Simulation summary

Within DFT (PBEsol), Pt6 Si5 in P2₁/m, #11 is found to have a bulk resistivity at room temperature of 43.0 μΩ-cm.
Within DFT (r2SCAN), CrRh2Te4 in C2/m (remark: without LO-TO splitting) is found to have a top zone-centre optical mode of 209 1/cm.
Within r2SCAN + SOC, indium(III) telluride in Imm2, #44 (remark: The undoped crystal's own electrons and holes change the coefficient by 10 μV/K or more up to 10¹⁸ per cm³ at 600 K and up to 10¹⁹ at 900 K, and the second set's often at heavier doping and lower temperature too. Those values, of which some even have their sign reversed, hang on the gap, and on giving electrons and holes the same relaxation time. r2SCAN usually makes a gap too narrow. HSE06 gives these bands a gap of 0.86 eV) is found to have an intrinsic carrier density at 300 K of 1.1e+14 cm⁻³, an intrinsic carrier density at 600 K of 9.4e+16 cm⁻³ and an intrinsic carrier density at 900 K of 1.5e+18 cm⁻³.
germanium monosulfide in P3m1, #156 was studied in r2SCAN+rVV10, where its mean on-site force constant Φ_ii of Ge equals 118 N/m and its mean on-site force constant Φ_ii of S equals 126 N/m.
stibnite antimony trisulfide in Pnma, #62 was studied in HSE06 + SOC, where its intrinsic carrier density at 900 K equals 2.6e+15 cm⁻³.
MgZn2P2 in P-3m1 was studied in DFT (r2SCAN), where its ion-clamped dielectric constant equals 10.6, its ionic permittivity equals 14.9, its refractive index equals 3.26, its birefringence equals 0.035, its reflectance in the transparent region below the gap equals 0.281 and its clamped-ion polarisability equals 15.7 Å³ per formula unit.
Within DFT (r2SCAN), zinc tantalate in Imm2, #44 (remark: signs depend on the cell's orientation) is found to have a linear electro-optic coefficient r33 of 13.9 pm/V, a linear electro-optic coefficient r42 of -13.9 pm/V, a linear electro-optic coefficient r51 of 3.80 pm/V, a linear electro-optic coefficient r23 of -0.14 pm/V and a linear electro-optic coefficient r13 of 0.03 pm/V.
Within DFT (r2SCAN), Mg1 O5 Si1 Ti1 in Cc, #9 is found to have a mean vibrational wavenumber of the Mg sublattice of 286 1/cm, a mean vibrational wavenumber of the Ti sublattice of 313 1/cm, a mean vibrational wavenumber of the Si sublattice of 587 1/cm and a mean vibrational wavenumber of the O sublattice of 483 1/cm.
Free carriers (electrons) in tristrontium silicate in P4/ncc, #130 was studied in r2SCAN + SOC, where its S (300 K, doping 1e+18 cm⁻³) equals -382 μV K⁻¹, its S (300 K, doping 1e+19 cm⁻³) equals -194 μV K⁻¹, its S (300 K, doping 1e+20 cm⁻³) equals -60 μV K⁻¹ and its S (300 K, doping 1e+21 cm⁻³) equals -42 μV K⁻¹.
Within DFT (r2SCAN), BZT (barium zinc tantalate) (at 600 K) is found to have a lattice thermal conductivity along the a axis within a single 100 nm grain of 2.5 W/m-K, a single-grain lattice thermal conductivity κ_l (b axis, 100 nm grain) of 2.5 W/m-K and a grain-interior phonon thermal conductivity parallel to c at 100 nm grain size of 2.0 W/m-K.
Ba1 S3 Sr2 in P3̄m1, #164 was studied in r2SCAN+rVV10, where its Ba c-axis RMS displacement at 298 K equals 0.096 angstrom, its rms thermal displacement of Ba atoms normal to the c axis at 298 K equals 0.094 angstrom, its Sr c-axis RMS displacement at 298 K equals 0.092 angstrom, its rms thermal displacement of Sr atoms normal to the c axis at 298 K equals 0.094 angstrom, its S c-axis RMS displacement at 298 K equals 0.096 angstrom and its rms thermal displacement of S atoms normal to the c axis at 298 K equals 0.096 angstrom.
BaLaON in Pca21 (at 600 K) was studied in DFT (r2SCAN), where its heat-carrier mean free path (median) equals 11 nm, its median group speed of heat-conducting phonon modes equals 2.2 km/s and its median τ_ph (heat carriers) equals 5.4 ps.
Within HSE06 + SOC, hole-type charge carriers in As1 Ge1 P1 in P2₁, #4 is found to have a S (900 K, doping 1e+18 cm⁻³) of 698 μV K⁻¹, a S (900 K, doping 1e+19 cm⁻³) of 501 μV K⁻¹, a S (900 K, doping 1e+20 cm⁻³) of 306 μV K⁻¹ and a S (900 K, doping 1e+21 cm⁻³) of 133 μV K⁻¹.
Ba3 O8 Ti2 V1 in P3̄m1, #164 was studied in r2SCAN+U (remark: has imaginary modes; without LO-TO splitting), where its top zone-centre optical mode equals 795 1/cm.
F6 Fe1 Sn1 in P1̄, #2 was studied in r2SCAN+U, where its specific heat at constant volume at 298 K equals 0.581 kJ/(kg K).
Within DFT (r2SCAN), Al2 F2 O8 P2 Sr1 in P2₁2₁2₁, #19 (remark: without LO-TO splitting) is found to have a top zone-centre optical mode of 1164 1/cm.